Computed values

With PBEsol+DMFT, we obtain for ScPdGa5 (P4/mmm, no. 123) a theoretical Eg of 0.00 eV.